Simulation summary

With rev-vdW-DF2 on r2SCAN+rVV10 geometries, we obtain for the reaction Si-O + NH3 → Si-NH2 + H-O of one molecule with one Si-O bond in non-crystalline SiO2 with 1 mol of OH per 6 mol of Si (simulation cell Si36O75H6) (single typical site: bond length 1.61 Å, Si under attack with 4 O neighbors, departing O with 2 Si neighbors and a bond angle of 156°) (remark: not checked against measurements; the glass is a bond-switching model) an energy of the molecule beside the bond before it reacts (relative to the free gas and the empty glass) of -0.27 eV.
With HSE06 on r2SCAN+rVV10 geometries, we obtain for wurtzite AlN with Zn on 8.33% of the cation sites and V on 4.17% of the cation sites (stress-free, one quasi-random Al42Zn4V2N48 cell) (remark: this method missed its lab check) a computed band gap (counting any defect levels) of 2.75 eV.
Calculations on Al0.67Sc0.33N with 8.33% cation-site B doping in the layered-hexagonal (h-BN-type) phase, layers held planar (in-plane lattice fixed to that of wurtzite (0001) at 0% biaxial strain, one Al28Sc16B4N48 special quasirandom structure) with r2SCAN+rVV10 (remark: not checked against measurements) yield an energy relative to the wurtzite film of 191.8 meV per formula unit.
With PBEsol + Boltzmann transport, we obtain for Si-terminated MnP-type NiSi(001) roughened by 0.5 monolayer of its own atoms on random lattice sites (average of 2 samples, as-cut top layer 0.59 Å above the next (Ni) layer, surface cell area 103 Å²) (remark: the same calculation in r2SCAN missed its lab check on pure metals; the bare face reconstructs in this cell) a diffuseness 1 - p of electron scattering (share of drift momentum lost, 0 if specular) of 0.637, an added resistivity times thickness per surface of a thick film (averaged over current directions) of 11.05 μΩ cm nm, an added resistivity times thickness per surface of a thick film (current along [010]) of 15.54 μΩ cm nm and an added resistivity times thickness per surface of a thick film (current along [100]) of 6.54 μΩ cm nm.
With HISS, we obtain for an N vacancy near the interface of SiO2 on the polar faces of GaN (1.3 Å into the GaN from interface 1, the Ga face, (0001), of GaN against SiO2, at a site bonded to 4 Ga) (remark: one site in one model; the defect moves or rebonds away from this site; includes a wider rearrangement of the stack; the same calculation in HSE06 missed its lab check) a transition level above valence band of GaN (+1/0) of 3.21 eV and a transition level above valence band of GaN (0/-1) of 3.55 eV.
Calculations on wurtzite Al0.75Sc0.25N with Zn on 2.08% of the cation sites and O on 2.08% of the anion sites (stress-free, one quasi-random Al35Sc12ZnN47O cell) with HSE06 yield a static permittivity perpendicular to c (at fixed strain) of 8.96 and a static permittivity along c (at fixed strain) of 11.84.
Calculations on an O atom (bonded to 2 In, 1 Ga and 1 Zn; 3.21 Å from the defect) at an O vacancy holding one H (charge +1; as H on metal; the missing O was bonded to 2 Ga and 1 Zn; nearest metals Zn at 2.2 Å, Ga at 2.2 Å, Ga at 2.4 Å, Zn at 2.8 Å and Ga at 3.2 Å) in InGaZnO4 in the amorphous phase with LAK on r2SCAN geometries (remark: such values missed their lab check; a learned potential made the glass) yield a quadrupole coupling C_Q of ¹⁷O of 2.04 MHz.
Calculations on H at the Ru(0001)/TiN(001) coincidence interface (solute coverage 1 atom per 1.01 nm², 16:11 coincidence cell, 4.3° rotation, TiN strained 3.1% and -0.2%) with RPBE (remark: the same calculation in r2SCAN missed its lab check; an idealized interface, with no sites tried inside the TiN) yield a Rice-Wang change in the work of separation per solute atom (negative if embrittling) (solute on the Ru fracture surface) of -0.76 eV.
Calculations on polar orthorhombic (Pca21) ZrO2 with S on 6.25% of the anion sites (stress-free, Zr32O60S4 cell) with PBEsol (remark: not checked against measurements) yield a lattice constant a of 5.307 Å, a lattice constant b of 5.132 Å and a lattice constant c of 5.086 Å.
Calculations on the point defect O(i) in quartz (silica) [P3_221] (M_tot = 0 μ_B at q = 0, M_tot = 1 μ_B at q = -1) with HSE06 (remark: a lower electronic state was found; such barriers missed their lab check, and real ones can be far lower) yield a classical capture barrier from the configuration-coordinate curves (hole capture at charge -1) of 0.09 eV.
With r2SCAN ΔSCF, we obtain for the F(O)-Ga(Sn) associate in rutile tin dioxide [P4_2/mnm] (charge 0, atom: O with 1 Ga at 2.00 Å and 2 Sn at 2.05 to 2.06 Å, 2.0 Å from the defect) (remark: such values missed their lab check) a core-level O 1s binding-energy shift (relative to the perfect crystal) of -0.40 eV, an initial-state part of the O 1s shift (relative to the perfect crystal) of -0.36 eV and a final-state (screening) part of the O 1s shift (relative to the perfect crystal) of -0.04 eV.
With r2SCAN+rVV10, we obtain for a loss peak (mostly the Si-H stretch of SiH bonded to three Si; the lower in wavenumber of 2 such) in the infrared difference spectrum (after less before, reacting groups only, field normal to the surface, 20 cm-1 line width) of the step SiH2Cl* → SiH* + HCl(g) (at two bonded surface atoms (Si-SiH2Cl and Si-H)) on H-terminated Si(110) (apart from the reaction site) (lateral cell size 1.3 nm²) (remark: not checked against measurements; this method's intensities are noisy on Si and Ge, and weak ones by twofold or more; the product may have lower forms) an infrared intensity lost (per cell, as that of one line of the same height) of 4.1 km/mol.
With PBE0-D3(BJ)//ωB97X-D3(BJ), we obtain for gaseous InHMeCl (name: chlorohydrido(methyl)indium) (remark: not checked against measurements) a vertical ionization energy of 9.91 eV, an adiabatic ionization energy of 9.19 eV, a vertical electron affinity of 0.21 eV, an adiabatic electron affinity of 0.94 eV and an anion vertical detachment energy of 1.82 eV.
With r2SCAN+rVV10//rev-vdW-DF2, we obtain for the reaction CH3N* → CH2N* + H* on Al/Rh-terminated RhAl(110) (remark: not checked against measurements) a reaction energy (each species adsorbed separately) of -0.07 eV.
With LDA, we obtain for wz-Al0.75Sc0.25N:Mg,Si with 4.17% Mg and 4.17% Si as percentages of all cation sites (σ = 0, monodomain, single SQS configuration, Al32Sc12Si2Mg2N48) (remark: not checked against measurements) a piezoelectric constant e33 of 2.50 C/m², a piezoelectric constant e31 of -0.78 C/m², a piezoelectric constant e15 of -0.31 C/m² and a piezoelectric constant e31,f of a clamped film of -2.26 C/m².
Calculations on the (110) antiphase domain boundary with a lateral shift in SiC (silicon carbide) [F-43m] (sheared in-plane away from the ideal structure, repeat length 30 Å) with r2SCAN (remark: not checked against measurements; a shift away from the gap comes only from the repetition; not converged with the faults' spacing) yield a computed band gap narrowing of 0.073 eV, a valence band edge relative to the perfect crystal's of 0.152 eV and a conduction band edge relative to the perfect crystal's of 0.079 eV.
With ωB97M-V//ωB97X-D3(BJ), we obtain for gaseous Mo(OH)2Cl2 (remark: the singlet is spin-contaminated, so the true gap may be twice this) an energy of the singlet relative to the triplet of 36.2 kJ/mol.
With rev-vdW-DF2, we obtain for the band of the bend of OH bonded to two Al (the 2nd highest in wavenumber of 3 such; 2 modes per cell) at the reacting site after the step O-H* + MoF6 → O-MoF5* + HF on hydroxylated α-Al2O3(0001) (15.3 bridging OH/nm²) (lateral cell size 1.4 nm²) (remark: not checked against measurements; the product may have lower forms) an infrared intensity (per cell, field normal to the surface) of 29 km/mol.
Calculations on the point defect Mo(Hf) in m-hafnium oxide (charge -2, spin 1, about C1 symmetry, nucleus: O with 2 Hf at 1.98 to 2.07 Å and 1 Mo at 2.17 Å, 2.17 Å from the atom with the most spin) with r2SCAN on HSE06 geometries (remark: this charge is never the stable one; in a test radical the isotropic part was over 25% off the all-electron value) yield an isotropic ¹⁷O hyperfine coupling a of 0.99 MHz and an axial ¹⁷O hyperfine coupling b (A∥ = a + 2b) of -1.04 MHz.
With HSE06 on r2SCAN+rVV10 geometries, we obtain for rutile TiO2 with 1 Ti replaced by Sc and 1 interstitial lithium in a supercell of 8 formula units (lowest-energy configuration found, zero stress, space group P1) (remark: not checked against measurements) a computed band gap of 3.72 eV.
With r2SCAN, we obtain for an O atom (bonded to 2 In and 2 Ga; 2.88 Å from the defect) at interstitial H (charge -1; as H on metal; nearest metals Ga at 1.6 Å, Ga at 2.0 Å, Ga at 2.8 Å, In at 3.2 Å and In at 3.2 Å) in amorphous In-Ga oxide (In:Ga = 1:1) (remark: not checked against measurements; a learned potential made the glass; usually not the lowest form at this charge; without the cell's charged background, about 0.2 eV higher per unit of positive charge; with the core hole its sign may differ) an initial-state O 1s binding-energy shift (relative to its element's mean in the defect-free film) of 0.49 eV and an initial-state O 1s binding-energy shift (relative to the same atom without the defect) of -0.07 eV.
Calculations on molybdenum interstitial in hydrogenated silicon nitride glass (SiN:H), 20 at.% hydrogen (net charge +1, mean of the cells) with r2SCAN+rVV10 on r2SCAN geometries (remark: not checked against measurements; the glass is a bond-switching model; a lower path may be missing; an electronic state is unsure; a saddle is unconfirmed) yield a barrier to migrate 10 Å from its lowest site of 2.94 eV.
Calculations on CH2CHO/Cu(111) with r2SCAN+rVV10//rev-vdW-DF2 (remark: the same calculation in rev-vdW-DF2 missed its lab check) yield a formation energy (against CH4(g), H2O(g) and H2(g)) of 2.52 eV.
With binary-encounter-Bethe (BEB) theory on Hartree-Fock orbitals with an ωB97M-V threshold, we obtain for gaseous SiMe2(OSiMe3)2 (name: octamethyltrisiloxane) (remark: not checked against measurements) a total electron-impact ionization cross section at 10 eV of 0.0212 Å², a total electron-impact ionization cross section at 12 eV of 0.456 Å², a total electron-impact ionization cross section at 15 eV of 2.48 Å², a total electron-impact ionization cross section at 20 eV of 10.3 Å², a total electron-impact ionization cross section at 30 eV of 21.7 Å² and a total electron-impact ionization cross section at 50 eV of 31.4 Å².
Calculations on the gas-phase dissociation ReO(NMe2)⁻ → ReO + NMe2⁻ with ωB97M-V//ωB97X-D3(BJ) (remark: not checked against measurements; a ground state's spin is unsure; lacks the spin-orbit correction) yield a dissociation energy at 0 K of 4.54 eV.
With HSE06 on r2SCAN+rVV10 geometries, we obtain for Al0.67Sc0.33N with 4.17% cation-site In doping in the layered-hexagonal (h-BN-type) phase, layers held planar (relaxed lattice parameters and positions (zero stress), one Al30Sc16In2N48 SQS, no configurational averaging) (remark: not checked against measurements) a highest filled level relative to the wurtzite phase's (aligned at the anions) of 1.23 eV and a lowest empty level relative to the wurtzite phase's (aligned at the anions) of -0.50 eV.
Calculations on the reaction MoF5(g) → 1/6 Mo(s) + 5/6 MoF6(g) with r2SCAN+rVV10//rev-vdW-DF2 (remark: this method missed its lab check, putting depositions too far uphill) yield an electronic reaction energy of -0.43 eV, a reaction free energy with each gas at 1 bar (200 °C) of -0.06 eV, a reaction free energy with each gas at 1 bar (300 °C) of 0.01 eV and a reaction free energy with each gas at 1 bar (400 °C) of 0.08 eV.
Calculations on an O atom (bonded to 1 In and 3 Zn; 3.20 Å from the defect) at interstitial H (charge -1; as a hydroxyl; nearest metals Zn at 2.3 Å, Zn at 2.3 Å, Ga at 2.5 Å, Ga at 2.8 Å and In at 3.0 Å) in amorphous In-Ga-Zn oxide (In:Ga:Zn = 1:1:2) with LAK on r2SCAN geometries (remark: such values missed their lab check; a learned potential made the glass; metals trap two of the electrons, and in HSE06 such forms are almost never as stable as charge +1) yield a quadrupole coupling C_Q of ¹⁷O of -1.61 MHz.
Calculations on rutile-type iridium oxide (at the r2SCAN equilibrium geometry) with PBEsol + Boltzmann transport with a constant mean free path (remark: the same calculation in r2SCAN missed its lab check) yield an apparent carrier density from the size of the mean Hall coefficient at 295 K of 8.13 ×10²² cm⁻³ and a Hall mobility at 295 K per nm of mean free path of 0.644 cm²/(V s).
With PBE0-D3(BJ)//ωB97X-D3(BJ), we obtain for the gas-phase dissociative electron attachment e⁻ + AlMe2(SiMe3) → AlMe(SiMe3)⁻ + CH3 (remark: not checked against measurements) a thermochemical threshold energy at 0 K of 2.32 eV.
With optB88-vdW//rev-vdW-DF2, we obtain for CH3CHO/Ir(211) (remark: the same calculation in rev-vdW-DF2 missed its lab check) an adsorption energy (negative if bound) of -1.65 eV and a formation energy (against CH4(g), H2O(g) and H2(g)) of 0.84 eV.
Calculations on a pair of neutral Ti and Zn atoms in vacuum (ΔE = E_pair − ΣE_atom, lowest electronic state identified) with scalar-relativistic r2SCAN (remark: not checked against measurements; r2SCAN's free Ti atom has a configuration that isn't the lowest in CCSD(T)) yield an interaction energy (1.5 Å apart) of 10.72 eV, an interaction energy (1.6 Å apart) of 7.220 eV, an interaction energy (1.8 Å apart) of 3.115 eV, an interaction energy (2 Å apart) of 1.073 eV, an interaction energy (2.2 Å apart) of 0.071 eV and an interaction energy (2.4 Å apart) of -0.373 eV.